DFT results

[HSE06] scheelite-type strontium molybdate: theoretical minimum vertical gap between the valence and conduction bands = 5.25 eV